Simulation summary

formula, symmetry, method, remark, result, experimental value
Sc4Ir2Au, R-3m, PBEsol, -, bulk modulus 129 GPa, -
tetragonal NbVIr2 intermetallic, P4/mmm, optB88-vdW, -, heat of formation -0.53 eV per atom, -
fluorite CaF2, -, HISS, -, calculated electronic band gap 10.60 eV, band gap 11.6 eV
rhombohedral KCsBrI, R3m, r²SCAN, doubtful, hole effective mass m_h* harmonically averaged over directions 1.665 m_0, -